DFT-r2SCAN gives the (011) surface of Sc6Ni2Ge (Immm) (no spin) a surface energy γ of 1.4 J/m².
r²SCAN+rVV10 predicts that the (211) surface plane of orthorhombic MgSnAsP (I212121) has a surface energy γ of 0.9 J/m².